Compound & Space group & Functional & Average DOS within approximately ±0.4 eV of the Fermi level [states/eV per atom] \\
\hline
MgLaZn2In & F222 & GGA-PBEsol & 0.599 \\